Simulation summary

crystal, symmetry, case, method, remark, result
InGaZnO4, P2/m, "Hf on In's site next to a vacancy of Ga, with its cations ordered, on the In site with 6 O neighbours at a mean 2.19 Å, net spin 1 μB at charge -1 and 0 μB at charge -2", DD-r2SCAN, such values missed their lab check, "relaxation energy (charge -1, from the geometry of charge -2) 1.19 eV; Huang Rhys factor (charge -1, from the geometry of charge -2) 47; effective phonon energy (charge -1, along the -1/-2 configuration coordinate) 22 meV; relaxation energy (charge -2, from the geometry of charge -1) 1.40 eV; Huang Rhys factor (charge -2, from the geometry of charge -1) 43; effective phonon energy (charge -2, along the -1/-2 configuration coordinate) 29 meV"
4H-SiC, "P6_3mc, No. 186", "C-P pair (C_Si–P_Si), on two quasi-cubic Si lattice sites, total spin moment 0 μB in the +1 charge state and 1 μB in the 0 charge state", HISS, one charge is never the lowest (negative U); from an extrapolated curve; such values missed their lab check, "relaxation energy (charge 0, from the geometry of charge +1) 1.39 eV; Huang Rhys factor (charge 0, from the geometry of charge +1) 27"
wurtzite AlN, -, "interstitial O atom (O_i), M_tot = 0 μ_B at q = 0, M_tot = 1 μ_B at q = -1", HISS, one charge is never the lowest (negative U); from an extrapolated curve; such values missed their lab check, "relaxation energy (charge -1, from the geometry of charge 0) 5.08 eV"
rutile TiO2, "P4_2/mnm, No. 136", "Cu atom occupying a Ti lattice site (Cu_Ti), M_tot = 2 μ_B at q = -1, M_tot = 1 μ_B at q = -2", r²SCAN, depends on the cell's size; such values missed their lab check, "relaxation energy (charge -1, from the geometry of charge -2) 0.63 eV; Huang Rhys factor (charge -1, from the geometry of charge -2) 12; effective phonon energy (charge -1, along the -1/-2 configuration coordinate) 42 meV; relaxation energy (charge -2, from the geometry of charge -1) 0.62 eV; Huang Rhys factor (charge -2, from the geometry of charge -1) 11; effective phonon energy (charge -2, along the -1/-2 configuration coordinate) 42 meV"
wurtzite ZnO, -, "As atom occupying an O lattice site (As_O), M_tot = 2 μ_B at q = +1, M_tot = 1 μ_B at q = 0", r²SCAN, such values missed their lab check, "relaxation energy (charge +1, from the geometry of charge 0) 0.48 eV; Huang Rhys factor (charge +1, from the geometry of charge 0) 17; effective phonon energy (charge +1, along the +1/0 configuration coordinate) 20 meV; relaxation energy (charge 0, from the geometry of charge +1) 0.53 eV; Huang Rhys factor (charge 0, from the geometry of charge +1) 18; effective phonon energy (charge 0, along the +1/0 configuration coordinate) 22 meV"
Si-I, -, "Bi-C pair (Bi_Si–C_Si), M_tot = 1 μ_B at q = 0, M_tot = 0 μ_B at q = -1", r²SCAN, such values missed their lab check, "relaxation energy (charge 0, from the geometry of charge -1) 0.12 eV; Huang Rhys factor (charge 0, from the geometry of charge -1) 4.6; effective phonon energy (charge 0, along the 0/-1 configuration coordinate) 26 meV; relaxation energy (charge -1, from the geometry of charge 0) 0.09 eV; Huang Rhys factor (charge -1, from the geometry of charge 0) 3.8; effective phonon energy (charge -1, along the 0/-1 configuration coordinate) 24 meV"
low quartz (SiO2), -, "interstitial B atom (B_i), M_tot = 0 μ_B at q = +3, M_tot = 1 μ_B at q = +2", HSE06, one charge is never the lowest (negative U); an unsure charge correction; such values missed their lab check, "relaxation energy (charge +3, from the geometry of charge +2) 3.56 eV"
monoclinic HfO2, P21/c, "C on O's site next to Sn on Hf's site, on the O site with 3 Hf neighbours at a mean 2.08 Å, net spin 1 μB at charge +1 and 2 μB at charge 0", DD-r2SCAN, one charge is never the lowest (negative U); the spin is unsure; from an extrapolated curve; such values missed their lab check, "relaxation energy (charge 0, from the geometry of charge +1) 4.58 eV"